First-principles data

A neutral Ba vacancy in Ba2ScPbO6 (Fm-3m) (30-atom cell, from the pure elements) was studied in HSE06 (remark: doubtful: it includes the strain energy of another functional's geometry), where its formation energy equals 11.2 eV.